First-principles data

* hafnium gallium silicide Hf4Ga3Si5 (space group Cm): DFT (PBEsol) density of states N(E) averaged over approximately EF ± 0.4 eV 0.330 states/eV per atom, VRH shear modulus G 93.94 GPa, Young's modulus (Voigt–Reuss–Hill average) 227.8 GPa, VRH Poisson's ratio 0.212, longitudinal wave velocity of the polycrystalline aggregate 5.359 km/s, isotropic aggregate VS 3.239 km/s
* Rb2HfBr4I2 (space group C2/m), +1.2% [010] uniaxial strain: DFT (PBEsol) calculated direct band gap 2.717 eV
* Mg2CdHgZnS5 (space group Cm): DFT (r2SCAN) static k value 9
* strontium ruthenium aluminum oxide Sr2RuAlO6 (space group Fm-3m), +0.5% (001) biaxial strain: MACE-MPA-0 (machine-learned potential) (remark: not the ground state) strain energy Es 0.473 meV atom⁻¹, average in-plane stress (σxx + σyy)/2 (tensile > 0) 1.270 GPa
* DyPtBi (space group F-43m): DFT (PBEsol) volume 25 Å^3/atom
* Sr2AlO3H (space group I4mm), +3% (110) biaxial strain, out-of-plane dimension fixed: HISS+SOC calculated band gap 5.9 eV
* Ag3CuCl4 (space group I-42m), +1.2% biaxial strain in the (100) plane: GFN1-xTB (tight binding) volume 26 Å^3/atom
* barium strontium tin oxide BaSr2SnO (space group P4/mmm): DFT-LDA volume 27 Å^3/atom
* HfGeO4 (hafnium germanate) (space group I4_1/a), +2.4% (001) biaxial strain: hybrid DFT (HSE06) calculated band gap 5.8 eV
* KAuH2 (space group Immm): MS1 reciprocal of the direction-averaged inverse hole effective mass 0.540 m₀
* hafnium iridium bismuth antimonide Hf4Ir4BiSb3 (space group P-43m): DFT (PBEsol) longitudinal wave velocity of the polycrystalline aggregate 4.365 km/s, isotropic aggregate VS 2.293 km/s, Debye temperature from elastic constants 277.6 K
* intermetallic Ti5Mo (space group P-1): DFT (PBEsol) (remark: without LO-TO splitting) maximum zone-center phonon frequency (no LO-TO splitting) 249 cm⁻¹
* AgAlSeS (space group Cc): mBEEF heat of formation -0.8 eV/atom
* K2MgZrS4 (space group P2/m): hybrid DFT (HSE06) lattice parameter a 6.641 Å, lattice constant b 3.831 Å, lattice parameter c 7.593 Å, mass density 2.896 g/cm3, mean NN distance 2.717 Å, conventional unit cell angle β 107.1 degrees
* titanium zirconium carbide TiZrC2 (space group R-3m): DFT (r2SCAN) density of states N(E) averaged over approximately EF ± 0.2 eV 0.135 states/eV per atom, directionally averaged bare plasma frequency 3.531 eV, Drude plasma frequency for light polarized in the basal plane 3.463 eV, c-axis Drude plasma frequency 3.664 eV, (ρλ)_avg over directions 27.02 10⁻¹⁶ Ω m², ρλ perpendicular to the c-axis 28.74 10⁻¹⁶ Ω m²
* ZrInSe (space group P4/nmm): DFT-LDA volume 21 Å^3/atom
* silver aluminum gallium oxide Ag3AlGa2O6 (space group C2/m): r2SCAN+D3(BJ) highest Γ-point phonon frequency of the simulation cell 693.5 cm⁻¹, AgAlO2–AgGaO2 mixing energy (R-3m endmembers as reference) 4.175 meV atom⁻¹
* WPt2Ni (space group I4/mmm): HISS Debye temperature from elastic constants 373.6 K
* yttrium hafnium nitride YHf2N3 (space group P-3m1), -1% [0001] uniaxial strain: DFT (PBEsol) volume 12 Å^3/atom
* Zn2STe (space group R3m): hybrid DFT (HSE06) heat of formation -0.7 eV/atom
* Ge3Sn (space group R-3m): DFT (r2SCAN) (remark: metallic, and in good metals electrons carry most of the heat; the lattice part leaves out scattering by electrons, so may be too high) softest optical mode frequency at q = 0 (negative if unstable) 40.45 cm⁻¹, Tr(κL)/3 at 300 K 23.36 W m-1 K-1, lattice thermal conductivity perpendicular to the c axis at 300 K 25.61 W m-1 K-1, κL,c(300 K) 18.88 W m-1 K-1, mean κ_lat of the monoisotopic crystal at T = 300 K 25.58 W m-1 K-1
* TePBr (space group P3m1): rev-vdW-DF2 reciprocal of the direction-averaged inverse hole effective mass 0.561 m₀, VRH shear modulus G 20.11 GPa, Young's modulus (Voigt–Reuss–Hill average) 49.89 GPa, elastic stiffness c11 84.46 GPa, elastic stiffness c12 20.28 GPa
* Sc2S3 (space group R-3c), +1.6% biaxial strain in the (11-20) plane, other dimensions held: RS-DDH calculated band gap 2.6 eV [measured: unstrained Sc2S3 (Fddd): band gap = 2.78 eV]
* magnesium yttrium nitride MgY3N (space group Pm-3m): DFT (r2SCAN) (remark: doubtful: the average over energy may be far from the value at the Fermi level itself, and can even change the other way) density of states N(E) averaged over approximately EF ± 0.2 eV 1.014 states/eV per atom
* niobium tin platinum selenide NbSnPt2Se8 (space group P2/m): rVV10 volume 24 Å^3/atom
* Al3BN2P2 (space group P-4m2): LAK heat of formation -0.9 eV/atom
* intermetallic TaAlRu4 (space group F-43m): MACE-MPA-0 (machine-learned potential) softest optical mode frequency at q = 0 (negative if unstable) -92.41 cm⁻¹
* intermetallic OsTl2 (space group I4/mmm): PET-OMAD-S (machine-learned potential) volume 21 Å^3/atom
* Bi3SbSe2Te4 (space group R3m): HSE06+D3(BJ) volume 30 Å^3/atom
* Ta2GeSi3 (space group P4mm): DFT (PBEsol) bulk resistivity at room temperature 10 uOhm cm [measured: TaGe0.5Si1.5 (alloy, P6222): resistivity = 73 μΩ cm (298 K)]
* B5Al2P4As3 (space group R3m): hybrid DFT (HSE06) density of states N(E) averaged over approximately EF ± 0.4 eV 0.065 states/eV per atom
* SiPtO4 (space group P2/m): DFT (PBEsol) (remark: without LO-TO splitting) maximum zone-center phonon frequency (no LO-TO splitting) 847 cm⁻¹